Computed values

## wurtzite BeO [P63mc], (10-10) surface, 9.3 Å film
LDA results
ionization energy: 7.40 eV

## Al3As2Sb [I-4m2], neutral Al_Sb defect, pure-element reservoirs, 30-atom supercell
r2SCAN results
formation enthalpy: 2.66 eV

## Na3ICl2 [C2/c]
SevenNet-0 (machine-learned potential) results
aggregate shear-wave velocity V_S: 1.921 km/s
Debye characteristic temperature from elastic data: 212.1 K

## WS2, sheet
PBEsol results
electron affinity: 3.96 eV

## ZrSn3S8 [R-3m], As substituting for S (next to 3 Sn), 1 in 16
SevenNet-0 (machine-learned potential) results
substitution energy E_sub: 0.97 eV

## Ge2Si [C2/c], (001) surface plane, H-passivated thin film, t = 9.7 Å
HSE06@PBE results
calculated band gap: 1.59 eV

## Ti2CSn MAX phase [P6_3/mmc], Ta_Ti defect, 25% Ta-doped
AM05 results
average DOS within approximately ±0.4 eV of the Fermi level: 0.484 states/eV per atom

## intermetallic AuCu, thin film exposing the (110) face, thickness ≈ 10 Å, Ti substituted for the outermost Au
PBE results
remark: doubtful
height difference Δz between the highest and lowest atoms: 8.068 angstrom